Calculated properties

Task: estimate the HSE06+D3 result for Cd2I3Br (No. 6).
Answer: energy of mixing from CdBr2 and CdI2 in the R-3m structure 6.282 meV/atom